Sr2Pd2Au15 [No. 166] by r2SCAN => interband imaginary permittivity ε″ at 0.5 eV 52, interband imaginary permittivity ε″ at 0.75 eV 28, interband imaginary permittivity ε″ at 1 eV 20, interband imaginary permittivity ε″ at 1.25 eV 18, interband imaginary permittivity ε″ at 1.5 eV 19, interband imaginary permittivity ε″ at 2 eV 14
YPdAs [No. 189] by r2SCAN => interband imaginary permittivity ε″ at 0.5 eV 12, interband imaginary permittivity ε″ at 0.75 eV 8.7, interband imaginary permittivity ε″ at 1 eV 9.9, interband imaginary permittivity ε″ at 1.25 eV 11, interband imaginary permittivity ε″ at 1.5 eV 13, interband imaginary permittivity ε″ at 2 eV 16